DFT results

r²SCAN-D4//PBE0-D3(BJ) run on the gas-phase reaction BiH2(NiPr2) → BiH3 + iPrN=CMe2 (remark: not checked against measurements) finished: enthalpy change of the reaction at 298 K = 29.1 kJ mol⁻¹
ωB97M-V//PBE0-D3(BJ) run on gas-phase reaction CH3C(CH2)NCH2 → CH3CCH2 + CH2N (remark: not checked against measurements) finished: molar reaction enthalpy at 298 K = 355.8 kJ mol⁻¹
PBE0-D3(BJ)//ωB97X-D3(BJ) run on metathesis reaction InF₃ + AlH₃ → InHF₂ + AlH₂F in the gas phase (remark: not checked against measurements) finished: ΔH of reaction at 298 K = -171.4 kJ mol⁻¹
CCSD(T)//PBE0-D3(BJ) run on gas-phase reaction cyclo[C(CH3)CH2CH2CH2CH2CH] → cyclo[C(CH3)CHCH2CH2CH2CH] + H (remark: not checked against measurements) finished: molar reaction enthalpy at 298 K = 357.3 kJ mol⁻¹
ωB97M-V//PBE0-D3(BJ) run on gas-phase reaction CH3CH(CH3)NC(CH3)NC(CH3)CH3 → CH3C(CH3)NC(CH3)N + CH3CHCH3 (remark: not checked against measurements) finished: molar reaction enthalpy at 298 K = 320.1 kJ mol⁻¹
PW6B95-D3(BJ)//ωB97X-D3(BJ) run on gas-phase silylation Rh(EtCp)(CO)2 + SiH4 → Rh(SiH3)(CO)2 + EtCpH, EtCpH: 1-ethylcyclopentadiene (remark: not checked against measurements) finished: ΔH of reaction at 298 K = 125.4 kJ mol⁻¹
PBE0-D3(BJ) run on gas-phase reaction Al(N(CH3)2)2(CH3) → Al(N(CH3)2)2 + CH3 (remark: not checked against measurements) finished: molar reaction enthalpy at 298 K = 339.5 kJ mol⁻¹, entropy of reaction at 298 K and 1 bar = 149 J/(mol K)
CCSD(T)//ωB97X-D3(BJ) run on the gas-phase silylation SiH(CH3)3 + Si2H6 → CH3SiH(CH3)SiH3 + SiH3CH3 (remark: not checked against measurements) finished: ΔH of reaction at 298 K = 7.1 kJ mol⁻¹
PBE0-D3(BJ)//ωB97X-D3(BJ) run on bimolecular gas-phase insertion step SiH₂ + Nb(CH₃)₃Cl₂ → Nb(SiH₂CH₃)(CH₃)₂Cl₂ (remark: the same calculation in ωB97M-V missed its lab check on transition metals' reaction enthalpies) finished: ΔH of reaction at 298 K = -257.7 kJ mol⁻¹
PBE0-D3(BJ)//ωB97X-D3(BJ) run on gas-phase abstraction CuCl + H → Cu + HCl (remark: the same calculation in ωB97M-V missed its lab check on transition metals' reaction enthalpies) finished: ΔH of reaction at 298 K = -70.1 kJ mol⁻¹
ωB97M(2)//PBE0-D3(BJ) run on the gas-phase reaction HfCl4 → HfCl3 + Cl (remark: not checked against measurements) finished: molar reaction enthalpy at 298 K = 502.4 kJ mol⁻¹
PBE0-D3(BJ) run on gas-phase reaction Ir(EtCp)(CO)2 + H2 → IrH(CO)2 + EtCpH (remark: not checked against measurements) finished: enthalpy change of the reaction at 298 K = 206.2 kJ mol⁻¹, entropy of reaction at 298 K and 1 bar = 73 J/(mol K)
r²SCAN-D4//PBE0-D3(BJ) run on gas-phase reaction Ir(MeCp)(cod) → Ir(cod) + MeCp, cod: 1,5-cyclooctadiene (remark: not checked against measurements) finished: molar reaction enthalpy at 298 K = 444.4 kJ mol⁻¹
optB88-vdW//PBE0-D3(BJ) run on gas-phase reaction CH3NCNCH3 → CH3NCN + CH3 finished: molar reaction enthalpy at 298 K = 286.0 kJ mol⁻¹
PBE0-D3(BJ)//ωB97X-D3(BJ) run on gas-phase silyl group transfer between In(CH₃)₃ and Si₂H₆ producing In(SiH₃)(CH₃)₂ and SiH₃CH₃ (remark: not checked against measurements) finished: ΔH of reaction at 298 K = -44.9 kJ mol⁻¹
PW6B95-D3(BJ)//ωB97X-D3(BJ) run on gas-phase reaction Ru(cyclo[CHCHCHCHN])(EtCp) + C6H5OH → Ru(OC6H5)(EtCp) + cyclo[CHCHCHCHNH], second reactant: a molecular model of a phenolic hydroxyl; surface modeled: an oxidised carbon mask, or a resist (remark: not checked against measurements; the new group bends back onto the metal, which a surface may not allow) finished: ΔH of reaction at 298 K = 124.5 kJ mol⁻¹
CCSD(T)//PBE0-D3(BJ) run on gas-phase reaction InH2(NEtMe) → InH3 + MeN=CHMe (remark: not checked against measurements) finished: enthalpy change of the reaction at 298 K = 96.3 kJ mol⁻¹
PBE0-D3(BJ)//ωB97X-D3(BJ) run on the gas-phase insertion GeH4 + SiH2 → GeH3SiH3 finished: ΔH of reaction at 298 K = -258.5 kJ mol⁻¹
ωB97M(2)//PBE0-D3(BJ) run on gas-phase reaction AlH2(iPr-amd) → AlH2(CH3) + CH3CH(CH3)NC(CH3)NCHCH3, iPr-amd: N,N'-diisopropylacetamidinate (remark: the same calculation in ωB97M-V missed its lab check) finished: molar reaction enthalpy at 298 K = 271.5 kJ mol⁻¹
ωB97M-V//ωB97X-D3(BJ) run on metathesis reaction TaCl₅ + BH₃ → TaHCl₄ + BH₂Cl in the gas phase (remark: not checked against measurements) finished: ΔH of reaction at 298 K = 17.5 kJ mol⁻¹, free enthalpy of reaction Δ_rG at 100 °C and 1 bar = 6.6 kJ mol⁻¹, free enthalpy of reaction Δ_rG at 200 °C and 1 bar = 3.6 kJ mol⁻¹, free enthalpy of reaction Δ_rG at 300 °C and 1 bar = 0.7 kJ mol⁻¹, free enthalpy of reaction Δ_rG at 400 °C and 1 bar = -2.2 kJ mol⁻¹
PBE0-D3(BJ)//ωB97X-D3(BJ) run on the gas-phase oxidative addition RhCl(CO) + NH3 → RhH(NH2)Cl(CO) (remark: the same calculation in ωB97M-V missed its lab check on transition metals' reaction enthalpies) finished: ΔH of reaction at 298 K = -20.9 kJ mol⁻¹
optB88-vdW//PBE0-D3(BJ) run on gas-phase reaction CH3N(CH3)CHO → HN(CH3)2 + CO (remark: not checked against measurements) finished: molar reaction enthalpy at 298 K = 99.7 kJ mol⁻¹
ωB97M-V//ωB97X-D3(BJ) run on gas-phase reaction Hf(N(CH3)2)3Cp + Si(OH)(NH2)3 → Hf(OSi(NH2)3)(N(CH3)2)3 + CpH, second reactant: a molecular model of a silanol on nitride; surface modeled: silicon nitride (remark: not checked against measurements; the new group bends back onto the metal, which a surface may not allow) finished: ΔH of reaction at 298 K = -14.7 kJ mol⁻¹, free enthalpy of reaction Δ_rG at 100 °C and 1 bar = -10.4 kJ mol⁻¹, free enthalpy of reaction Δ_rG at 200 °C and 1 bar = -8.4 kJ mol⁻¹, free enthalpy of reaction Δ_rG at 300 °C and 1 bar = -6.0 kJ mol⁻¹, free enthalpy of reaction Δ_rG at 400 °C and 1 bar = -3.5 kJ mol⁻¹
ωB97M(2)//PBE0-D3(BJ) run on gas-phase reaction MoH2Cp2 → MoHCp2 + H (remark: not checked against measurements) finished: molar reaction enthalpy at 298 K = 290.4 kJ mol⁻¹
PBE0-D3(BJ) run on gas-phase reaction TaF4(NiPr2) → TaHF4 + iPrN=CMe2 (remark: not checked against measurements) finished: enthalpy change of the reaction at 298 K = 198.1 kJ mol⁻¹, entropy of reaction at 298 K and 1 bar = 193 J/(mol K)
PBE0-D3(BJ)//ωB97X-D3(BJ) run on gas-phase abstraction from Al(CH₃)₃ by atomic hydrogen to form Al(CH₂)(CH₃)₂ and H₂ finished: ΔH of reaction at 298 K = -16.0 kJ mol⁻¹
ωB97M(2)//PBE0-D3(BJ) run on gas-phase reaction Zr(OEt)4 + H2O → Zr(OH)(OEt)3 + EtOH (remark: not checked against measurements) finished: enthalpy change of the reaction at 298 K = 12.5 kJ mol⁻¹
PBE0-D3(BJ) run on the gas-phase reaction Ta(NEtMe)5 + HF → TaF(NEtMe)4 + HNEtMe (remark: not checked against measurements) finished: enthalpy change of the reaction at 298 K = -114.7 kJ mol⁻¹, entropy of reaction at 298 K and 1 bar = 65 J/(mol K)
r²SCAN+rVV10//PBE0-D3(BJ) run on gas-phase reaction CH3NCH2 → CH2N + CH3 finished: molar reaction enthalpy at 298 K = 276.0 kJ mol⁻¹
PBE0-D3(BJ) run on gas-phase reaction Sn(NEtMe)2 → Sn(NHMe)(NEtMe) + C2H4 (remark: not checked against measurements) finished: enthalpy change of the reaction at 298 K = 84.1 kJ mol⁻¹, entropy of reaction at 298 K and 1 bar = 178 J/(mol K)
PBE0-D3(BJ) run on gas-phase reaction Cu(Me-amd) → Cu + Me-amd, Me-amd: N,N'-dimethylacetamidinate (remark: not checked against measurements) finished: molar reaction enthalpy at 298 K = 236.8 kJ mol⁻¹, entropy of reaction at 298 K and 1 bar = 125 J/(mol K)
ωB97M-V//ωB97X-D3(BJ) run on homogeneous gas reaction VOCl₃ + H₂O → V(OH)₂Cl₃ (addition route) (remark: not checked against measurements) finished: ΔH of reaction at 298 K = 81.7 kJ mol⁻¹, free enthalpy of reaction Δ_rG at 100 °C and 1 bar = 139.4 kJ mol⁻¹, free enthalpy of reaction Δ_rG at 200 °C and 1 bar = 154.9 kJ mol⁻¹, free enthalpy of reaction Δ_rG at 300 °C and 1 bar = 170.2 kJ mol⁻¹, free enthalpy of reaction Δ_rG at 400 °C and 1 bar = 185.3 kJ mol⁻¹